First-principles data

1. rhombohedral barium titanate in #160, holes: HSE06 with spin–orbit coupling absolute Seebeck coefficient S(T = 600 K) at doping level N = 1e+18 cm⁻³ 814 uV/K, absolute Seebeck coefficient S(T = 600 K) at doping level N = 1e+19 cm⁻³ 616 uV/K, absolute Seebeck coefficient S(T = 600 K) at doping level N = 1e+20 cm⁻³ 418 uV/K, absolute Seebeck coefficient S(T = 600 K) at doping level N = 1e+21 cm⁻³ 222 uV/K
2. ZnCoPdO4 in Imma: r2SCAN+U average second-order on-site IFC of Zn atoms 148 N/m, average second-order on-site IFC of Co atoms 203 N/m, average second-order on-site IFC of Pd atoms 584 N/m, average second-order on-site IFC of O atoms 213 N/m
3. TlNdSe₂ in #166, electrons: r2SCAN with spin–orbit coupling max. power factor/τ (T = 300 K) 24 ×10¹⁰ W/(m K² s), max. power factor/τ (T = 600 K) 52 ×10¹⁰ W/(m K² s), max. power factor/τ (T = 900 K) 76 ×10¹⁰ W/(m K² s)
4. La₂AgAlTe₅ in #36: r2SCAN+rVV10 Al a-axis RMS displacement at 298 K 0.103 Å, r.m.s. amplitude of vibration of aluminum parallel to the b axis at 298 K 0.131 Å, rms displacement of Al along c at 298 K 0.104 Å, Te a-axis RMS displacement at 298 K 0.111 Å, r.m.s. amplitude of vibration of tellurium parallel to the b axis at 298 K 0.114 Å, rms displacement of Te along c at 298 K 0.108 Å
5. Ca₂PN₃ in #64, T = 600 K: r2SCAN median mean free path (MFP) of heat-conducting phonons 12 nm, median heat-carrier speed 4.3 km s⁻¹, median phonon lifetime (heat-carrying modes) 2.7 ps
6. Ca3IrO6 in R-3, O 1s core level: HSE06 binding energy with respect to the top of the valence band 526.38 eV
7. monocalcium aluminate (CaAl₂O₄) in #11, holes: r2SCAN with spin–orbit coupling max. power factor/τ (T = 300 K) 8.8 ×10¹⁰ W/(m K² s), max. power factor/τ (T = 600 K) 18 ×10¹⁰ W/(m K² s), max. power factor/τ (T = 900 K) 32 ×10¹⁰ W/(m K² s)
8. gallium vanadate (GaVO₄) in #30: r2SCAN (remark: signs depend on the cell's orientation) NLO coefficient d33 -23.9 pm/V, NLO coefficient d32 -18.1 pm/V, NLO coefficient d31 -11.7 pm/V
9. La₃BiTe₃ in #148, holes: HSE06 with spin–orbit coupling absolute Seebeck coefficient S(T = 300 K) at doping level N = 1e+18 cm⁻³ 484 uV/K, absolute Seebeck coefficient S(T = 300 K) at doping level N = 1e+19 cm⁻³ 291 uV/K, absolute Seebeck coefficient S(T = 300 K) at doping level N = 1e+20 cm⁻³ 127 uV/K, absolute Seebeck coefficient S(T = 300 K) at doping level N = 1e+21 cm⁻³ 18 uV/K
10. B20 PtAl in P213, at 600 K: r2SCAN 3rd-order/2nd-order force ratio in percent for thermal displacements with classical statistics 24, four-phonon scattering as a percentage of all scattering of heat-carrying phonons 20, 100 × κC/(κP + κC) 5
11. oxammite ((NH₄)₂C₂O₄·H₂O): r2SCAN+rVV10 max. phonon frequency 3410 cm-1, highest zone-center longitudinal optical phonon frequency 3410 cm-1, DOS-weighted average phonon frequency ωav 1199 cm-1, first-moment Debye temperature 2300 K, width of the widest forbidden frequency range between phonon bands 1294 cm-1, ZPVE 223.0 meV atom⁻¹
12. chromium dinitride (CrN₂) in #187, holes: r2SCAN with spin–orbit coupling (remark: The undoped crystal's own electrons and holes change the coefficient by 10 μV/K or more up to 10¹⁸ per cm³ at 600 K and up to 10¹⁹ at 900 K, and the second set's often at heavier doping and lower temperature too. Those values hang on the gap, and on giving electrons and holes the same relaxation time. r2SCAN usually makes a gap too narrow. HSE06 gives these bands a gap of 0.47 eV) absolute Seebeck coefficient S(T = 300 K) at doping level N = 1e+18 cm⁻³ 463 uV/K, absolute Seebeck coefficient S(T = 300 K) at doping level N = 1e+19 cm⁻³ 273 uV/K, absolute Seebeck coefficient S(T = 300 K) at doping level N = 1e+20 cm⁻³ 122 uV/K, absolute Seebeck coefficient S(T = 300 K) at doping level N = 1e+21 cm⁻³ 37 uV/K